According to r²SCAN-D4//ωB97X-D3(BJ), gaseous PHMe2 (name: dimethylphosphine) (remark: not checked against measurements) has an adiabatic ionization energy of 8.03 eV.